DFT results

GaCu₂CaGe (010) surface (space group Imm2, no. 44), 12.2 Å film
functional: PBEsol
surface energy: 1.23 J/m2

HfLaGe₃ (11-20) surface (space group P6₃/mmc, no. 194), 6.4 Å film
functional: PBEsol
calculated band gap: 0.00 eV

ordered In₀.₇₅Al₀.₂₅Sb (space group P3m1, no. 156), neutral In_Al defect, 32-atom cell
functional: MS1
calculated gap between filled and empty levels: 0.106 eV

CoCuIn3 (space group P3m1), (11-20) surface, 6.6 Å film
functional: vdW-DF3-opt1
remark: doubtful: it includes the strain energy of another functional's geometry
surface energy: 1.06 J/m2

Cs₂BrClF₂ (space group I4mm, no. 107), neutral V_Cs defect (site 2 of 2), 30-atom cell, from the pure elements
functional: r2SCAN
formation energy: 5.91 eV

PdCs₂S₂ (010) surface (space group Immm, no. 71), 14.7 Å film
functional: r2SCAN+SOC
ionization energy: 3.78 eV

Al₂GaBAs₄ (space group Pmm2, no. 25), neutral B_Ga defect, 64-atom cell, from the pure elements
functional: PBEsol
formation energy: 1.52 eV

B₃PAsSb (010) surface (space group Cm, no. 8), 3.4 Å film
functional: PBEsol+D3(BJ)
ionization energy: 5.18 eV